RuCp adsorbed on Al-terminated RuAl(100); rev-vdW-DF2; shortest Ru–Al bond length between adsorbate and surface 2.50 Å; nearest-neighbour distance from adsorbate Ru to surface Ru 2.94 Å; length of the longest Ru-C bond within the adsorbed species 2.27 Å; maximum C-C bond length within the adsorbate 1.44 Å